DFT results

crystal & case & method & remark & result \\
\hline
Al/H co-substituted polar orthorhombic ZrO₂, Al at 3.12% of the cation sublattice and H at 1.56% of the anion sublattice & mechanically free, single Zr₃₁AlO₆₃H SQS, monodomain, long axis as 1, polarization as 3, sign of P taken from the fluorite reference & PBEsol & not checked against measurements & piezoelectric constant e33 -1.73 C/m²; piezoelectric constant e31 -1.65 C/m²; piezoelectric constant e32 -1.84 C/m²; piezoelectric constant e15 -0.28 C/m²; piezoelectric constant e24 0.79 C/m² \\
polar o-HfO₂ co-doped on the cation sublattice with Mg (6.25%) and W (6.25%) & mechanically free, single Hf₂₈Mg₂W₂O₆₄ SQS, monodomain, long axis as 1, polarization as 3, sign of P taken from the fluorite reference & PBEsol & not checked against measurements & piezoelectric constant e33 -1.40 C/m²; piezoelectric constant e31 -2.00 C/m²; piezoelectric constant e32 -1.42 C/m²; piezoelectric constant e15 -0.30 C/m²; piezoelectric constant e24 0.68 C/m² \\
wurtzite ZnO doped with 25% Cd on the cation sites & (0001)-oriented film at 0% biaxial strain, single Zn₃₆Cd₁₂O₄₈ special quasirandom structure, monodomain & r2SCAN+rVV10 & not checked against measurements & piezoelectric constant e33 1.46 C/m²; piezoelectric constant e31 -0.68 C/m²; piezoelectric constant e15 -0.54 C/m²; piezoelectric constant e31,f of a clamped film -1.57 C/m² \\
wurtzite ZnO doped with 8.33% Cd on the cation sites & (0001)-oriented film at +3% biaxial strain, single Zn₄₄Cd₄O₄₈ special quasirandom structure, monodomain & r2SCAN & not checked against measurements & piezoelectric constant e33 1.82 C/m²; piezoelectric constant e31 -0.39 C/m²; piezoelectric constant e15 -0.38 C/m²; piezoelectric constant e31,f of a clamped film -1.63 C/m² \\
wurtzite GaN co-doped with Ca (4.17% of cation sites) and Ge (4.17% of cation sites) & zero stress, one Ga₄₄Ca₂Ge₂N₄₈ special quasirandom structure (SQS), single-domain & r2SCAN+rVV10 & not checked against measurements & piezoelectric constant e33 0.82 C/m²; piezoelectric constant e31 -0.43 C/m²; piezoelectric constant e15 -0.33 C/m²; piezoelectric constant e31,f of a clamped film -0.66 C/m² \\
wurtzite Zn0.67Mg0.33O with Se on 4.17% of the anion sites & stress-free, one quasi-random Zn32Mg16O46Se2 cell, single domain & LDA & not checked against measurements & piezoelectric constant e33 1.50 C/m²; piezoelectric constant e31 -0.64 C/m²; piezoelectric constant e15 -0.48 C/m²; piezoelectric constant e31,f of a clamped film -1.48 C/m² \\
polar o-ZrO₂ co-doped on the cation sublattice with Al (3.12%) and V (3.12%) & mechanically free, single Zr₃₀AlVO₆₄ SQS, monodomain, long axis as 1, polarization as 3, sign of P taken from the fluorite reference & r2SCAN+rVV10 & not checked against measurements & piezoelectric constant e33 -1.85 C/m²; piezoelectric constant e31 -2.40 C/m²; piezoelectric constant e32 -2.13 C/m²; piezoelectric constant e15 -0.46 C/m²; piezoelectric constant e24 0.98 C/m² \\
Gd-substituted polar orthorhombic Hf₀.₇₅Zr₀.₂₅O₂ with Gd on 6.25% of cation sites and 1.56% of the O sites vacant to compensate it & mechanically free, single Hf₂₃Zr₇Gd₂O₆₃ SQS, monodomain, long axis as 1, polarization as 3, sign of P taken from the fluorite reference & PBEsol & not checked against measurements & piezoelectric constant e33 -1.35 C/m²; piezoelectric constant e31 -1.30 C/m²; piezoelectric constant e32 -1.44 C/m²; piezoelectric constant e15 -0.19 C/m²; piezoelectric constant e24 0.68 C/m² \\
hexagonal wurtzite ZnO having Li on 4.17% of its cation sites and compensating vacancies on 2.08% of its O sites & zero stress, one Zn₄₆Li₂O₄₇ special quasirandom structure (SQS), single-domain & HSE06 & not checked against measurements & piezoelectric constant e33 1.13 C/m²; piezoelectric constant e31 -0.55 C/m²; piezoelectric constant e15 -0.41 C/m²; piezoelectric constant e31,f of a clamped film -1.10 C/m² \\
La/F co-substituted polar orthorhombic HfO₂, La at 12.5% of the cation sublattice and F at 6.25% of the anion sublattice & mechanically free, single Hf₂₈La₄O₆₀F₄ SQS, monodomain, long axis as 1, polarization as 3, sign of P taken from the fluorite reference & PBEsol & not checked against measurements & piezoelectric constant e33 -1.05 C/m²; piezoelectric constant e31 -1.45 C/m²; piezoelectric constant e32 -1.07 C/m²; piezoelectric constant e15 -0.17 C/m²; piezoelectric constant e24 0.58 C/m² \\
polar orthorhombic (Pca21) ZrO2 with Mg on 6.25% of the cation sites and Ta on 12.5% of the cation sites & stress-free, one quasi-random Zr26Ta4Mg2O64 cell, single domain, axis 1 the long one and 3 along the polarization as counted from fluorite & HSE06 & not checked against measurements & piezoelectric constant e33 -1.59 C/m²; piezoelectric constant e31 -2.71 C/m²; piezoelectric constant e32 -1.91 C/m²; piezoelectric constant e15 -0.40 C/m²; piezoelectric constant e24 0.62 C/m² \\
Pca2₁ Hf₀.₂₅Zr₀.₇₅O₂ with 6.25% Si on the cation sites & mechanically free, single Zr₂₃Hf₇Si₂O₆₄ SQS, monodomain, long axis as 1, polarization as 3, sign of P taken from the fluorite reference & r2SCAN+rVV10 & not checked against measurements; a more distorted form of the stress-free polar phase is lower & piezoelectric constant e33 -2.08 C/m²; piezoelectric constant e31 -2.12 C/m²; piezoelectric constant e32 -1.80 C/m²; piezoelectric constant e15 -0.44 C/m²; piezoelectric constant e24 0.95 C/m² \\
wurtzite GaN co-doped with Be (25% of cation sites) and Ge (25% of cation sites) & zero stress, one Ga₂₄Be₁₂Ge₁₂N₄₈ special quasirandom structure (SQS), single-domain & r2SCAN+rVV10 & not checked against measurements & piezoelectric constant e33 0.53 C/m²; piezoelectric constant e31 -0.26 C/m²; piezoelectric constant e15 -0.18 C/m²; piezoelectric constant e31,f of a clamped film -0.38 C/m² \\
polar orthorhombic (Pca21) ZrO2 with Sr on 6.25% of the cation sites and Ta on 12.5% of the cation sites & stress-free, one quasi-random Zr26Ta4Sr2O64 cell, single domain, axis 1 the long one and 3 along the polarization as counted from fluorite & r2SCAN+rVV10 & not checked against measurements & piezoelectric constant e33 -1.40 C/m²; piezoelectric constant e31 -2.14 C/m²; piezoelectric constant e32 -2.16 C/m²; piezoelectric constant e15 -0.17 C/m²; piezoelectric constant e24 0.96 C/m² \\
wurtzite Al0.67Sc0.33N with Mg on 2.08% of the cation sites and Si on 2.08% of the cation sites & stress-free, one quasi-random Al30Sc16SiMgN48 cell, single domain & LDA & not checked against measurements & piezoelectric constant e33 2.84 C/m²; piezoelectric constant e31 -0.80 C/m²; piezoelectric constant e15 -0.26 C/m²; piezoelectric constant e31,f of a clamped film -2.94 C/m² \\
wurtzite GaN co-doped with Mg (12.5% of cation sites) and W (4.17% of cation sites) & zero stress, one Ga₄₀Mg₆W₂N₄₈ special quasirandom structure (SQS), single-domain & HSE06 & not checked against measurements & piezoelectric constant e33 0.89 C/m²; piezoelectric constant e31 -0.39 C/m²; piezoelectric constant e15 -0.24 C/m²; piezoelectric constant e31,f of a clamped film -0.65 C/m² \\